According to DFT-HSE06, MoTa₂W (F4̄3m, cubic) has a calculated VBM–CBM gap of 0.00 eV.
According to PET-OMat-S (machine-learned potential), F₂Sr (P4₂/mnm, tetragonal) has an energy difference ΔE with respect to the fluorite structure of 86.16 meV/atom.